[r2SCAN meta-GGA] m-zirconium(IV) oxide, Sr-on-Zr substitution paired with an O-site vacancy (Sr_Zr–V_O), charge 0, on the O site with 3 Zr at 2.05 to 2.16 Å, atom: O with 2 Zr at 1.96 to 2.07 Å and 1 Sr at 2.28 Å, 2.3 Å from the defect: Bader charge of O (ground state) = -1.29 e, change in the Bader charge of O (from the perfect crystal) = 0.01 e
[r2SCAN on r2SCAN+rVV10 geometries] pristine Cu2O (111) facet, surface O atom (bonded to Cu, and to C and Al of the adsorbate; 1.2 Å above the adsorbate-free surface's top heavy atom) beside reacted AlMe3 (split into CH3Al (on O), CH3 (on O) and CH3CuO (with CuO from the slab, with no bond to the surface)), coverage 0.81 × 10¹⁴ cm⁻² (remark: another termination may be more stable; the surface is metastable, as it has a lower form; includes a rearrangement of the slab; other products may be lower): Bader charge of O (ground state) = -1.34 e, Bader charge of O (with the core hole, counting its charge) = -0.79 e
[r2SCAN on r2SCAN+rVV10 geometries] bare β-Si3N4(10-10), O atom (in C5H7O2; bonded to C, and to Si of the surface; one of 2 alike) of reacted acetylacetone (enol) (split into C5H7O2 (on Si) and H (on N)), coverage 0.76 per nm² (remark: other products may be lower): Bader charge of O (ground state) = -1.38 e
[r2SCAN on r2SCAN+rVV10 geometries] (101)-oriented α-cristobalite SiO2 with a single-silanol surface concentration of 4.9 × 10¹⁴ cm⁻², O atom (in Cl2H2O2V; bonded to H and V; accepting an H bond from O; one of 2 alike) of the adsorbed product of the step O-VOCl2* + H2O → O-VCl2(OH)2* (earlier: VOCl3 binds at O-H and loses Cl as HCl), coverage 0.61 × 10¹⁴ cm⁻² (remark: the product may have lower forms): Bader charge of O (ground state) = -1.13 e, Bader charge of O (with the core hole, counting its charge) = -0.78 e, adsorbate's gain of Bader electrons with the core hole (which overstates the charge transfer) = 0.20, range of the initial-state O 1s shifts over the like atoms (highest less lowest) = 0.28 eV
[r2SCAN on r2SCAN+rVV10 geometries] hydroxylated anatase TiO2(001), with 4.7 terminal OH per nm², surface O atom (bonded to 2 Ti, and to O of the adsorbate; 2.0 Å below the adsorbate-free surface's top heavy atom) beside adsorbed atomic O, coverage 0.78 per nm² (remark: the real surface's full reconstruction is left out; a bond of the surface opens; less sure, as electrons probably drifted into a level that the hole pulls down): Bader charge of O (with the core hole, counting its charge) = -0.35 e
[r2SCAN meta-GGA] monoclinic HfO2 [P21/c], Sr on Hf's site next to interstitial Cu, charge -1: Bader charge of O (one atom 2.8 Å from the defect's centre) = -1.35 e, Bader charge of Hf (one atom 3.1 Å from the defect's centre) = 2.56 e, Bader charge of O (one atom 3.1 Å from the defect's centre) = -1.36 e, Bader charge of O (one atom 3.2 Å from the defect's centre) = -1.30 e, Bader charge of O (one atom 3.4 Å from the defect's centre) = -1.34 e, Bader charge of O (one atom 3.5 Å from the defect's centre) = -1.31 e
[r2SCAN on r2SCAN+rVV10 geometries] bare h-La2O3(0001), surface O atom (bonded to O and 4 La; 2.2 Å below the adsorbate-free surface's top heavy atom) beside reacted ClF3 (split into ClF (on La) and 2 × F (on La)), coverage 0.83 × 10¹⁴ cm⁻² (remark: other products may be lower; a little less sure, as it converged slowly): Bader charge of O (with the core hole, counting its charge) = -0.44 e
[r2SCAN meta-GGA] cubic yttrium sesquioxide [Ia-3], Al-on-Y substitution paired with a Ca-on-Y substitution (Al_Y–Ca_Y), net charge -1, at the Y lattice position having 6 O atoms 2.25 to 2.33 Å away: Bader charge of O (one atom 1.1 Å from the defect's centre) = -1.58 e, Bader charge of O (mean over 2 atoms 2.7 Å from the defect's centre, the lower in value of 2 sorts there) = -1.56 e, Bader charge of O (one atom 2.7 Å from the defect's centre, the higher in value of 2 sorts there) = -1.46 e, Bader charge of O (mean over 2 atoms 3.0 Å from the defect's centre) = -1.46 e, Bader charge of Y (one atom 3.0 Å from the defect's centre) = 2.19 e, Bader charge of O (one atom 3.3 Å from the defect's centre) = -1.43 e